First-principles data

We ran DFT (r2SCAN) on KTlSe2 in I4/mcm and found that its static relative permittivity is 12.
When Ca4AsSeSCl in I-4m2 (-0.5% uniaxial strain along [100]) is calculated with DFT (r2SCAN), the static relative permittivity is 12.
We ran DFT-PBEsol on Rb2AsOF5 in I4mm ((110) plane strained biaxially by +1%) and found that its static relative permittivity is 6.
We ran DFT-PBEsol on SrZrO2Te in P4mm and found that its static relative permittivity is 18.
When SrAs2O6 in P-31m is calculated with SG4, the static relative permittivity is 10.
We ran DFT (r2SCAN) on Li2LaInO4 in I-42m and found that its static relative permittivity is 15.
When Ba4Ge2SeS7 in P1 (same cell size and shape as Ba4Si2SeS7) is calculated with DFT (r2SCAN), the static relative permittivity is 14.
We ran r²SCAN+D3(BJ) on In3GaTeS3 in Pm ((001) plane strained biaxially by +1.5%) and found that its static relative permittivity is 18.
When Ba3Sr3SSe3Te2 in Cm is calculated with DFT (r2SCAN), the static relative permittivity is 12.
We ran DFT-PBEsol on scheelite-type hafnium germanate (uniaxial strain ε = -1.2% along [100]) and found that its static relative permittivity is 18.
When TlInCd2F4Cl2 in I4mm (at 2 GPa) is calculated with DFT-PBEsol, the static relative permittivity is 21.
Experimentally, unstrained V2O5 (Pmmn) has a static permittivity of 13.84. We ran DFT-PBEsol on alpha-vanadium(V) oxide in Pmmn ((100) plane strained biaxially by -1.5%) and found that its static relative permittivity is 19.
When ScInN2 in Pmma is calculated with DFT-PBEsol (remark: doubtful), the static relative permittivity is 26.
When Sr3Ga3Ge2SbO14 in P321 is calculated with r²SCAN+D3(BJ), the static relative permittivity is 13.
We ran DFT-PBEsol on SrPbZnO2ICl in Cm and found that its static relative permittivity is 15.
We ran DFT-PBEsol on Rb2K2BeP2 in R-3m (remark: doubtful) and found that its static relative permittivity is 8.